We ran r²SCAN on Ni3Pt4Cu (P4/mmm) (ε_[001] = +1%, uniaxial) (remark: doubtful) and found that its atomic volume is 13.3 Å³ per atom. We ran MS-B86bl on BaAlBr6 (Fm-3m) (at 1.5 GPa) and found that its atomic volume is 43.7 Å³ per atom.